Computed values

- BaSiO3 (space group P212121), ε_biax = -1.2% in the (100) plane: M05 calculated smallest valence-to-conduction band gap at the same k-point 7.798 eV
- KAlSe2 (space group I4/mcm), ε_biax = -2.4% in the (001) plane: B3LYP calculated smallest valence-to-conduction band gap at the same k-point 4.461 eV, median optical excitation energy 7.492 eV